{"compound": "amorphous Hf2Si2O5N2", "system": "one triplet O2 molecule", "method": "r2SCAN on r2SCAN+rVV10 geometries", "remark": "not checked against measurements; a learned potential made the glass; the search can miss sites where the gas takes an electron or reacts; in some cells the gas is partly an ion, which semilocal DFT favours, or some of the gas's spin passes to the glass", "ΔE_sol (free gas → lowest-energy site, negative if exothermic, median over 5 cells) [eV]": 0.33}
{"compound": "amorphous-phase WO3", "system": "one Ar atom", "method": "r2SCAN+rVV10", "remark": "not checked against measurements; a learned potential made the glass; its cells are open ones, with large voids; in some cells counted from a lower form of the glass", "ΔE_sol (free gas → lowest-energy site, negative if exothermic, median over 3 cells) [eV]": -0.26, "ZPE-corrected solution energy at the most stable site (relative to the free gas, negative if bound, median of 3 cells) [eV]": -0.25}
{"compound": "amorphous-phase Nb2O5", "system": "one H2O molecule", "method": "PBE0-D3(BJ) on r2SCAN+rVV10 geometries", "remark": "not checked against measurements; a learned potential made the glass; for the intact gas, which may also react with the glass; in some cells counted from a lower form of the glass", "ΔE_sol (free gas → lowest-energy site, negative if exothermic, median over 5 cells) [eV]": -1.25}
{"compound": "amorphous-phase Sc2O3", "system": "one He atom", "method": "r2SCAN on r2SCAN+rVV10 geometries", "remark": "not checked against measurements; a learned potential made the glass", "ΔE_sol (free gas → lowest-energy site, negative if exothermic, median over 5 cells) [eV]": 0.53}
{"compound": "amorphous-phase Zr2Al2O7", "system": "one Kr atom", "method": "r2SCAN+rVV10", "remark": "not checked against measurements; a learned potential made the glass", "ΔE_sol (free gas → lowest-energy site, negative if exothermic, median over 5 cells) [eV]": 1.93, "ZPE-corrected solution energy at the most stable site (relative to the free gas, negative if bound, median of 5 cells) [eV]": 1.96}